Simulation summary

GeSiCSn in Pmm2, at 4.5 GPa | revPBE | D(E) averaged from about 0.2 eV below to about 0.2 eV above E_F 0.238 states/eV per atom | ⟨v_F⟩ 8.986 10⁵ m/s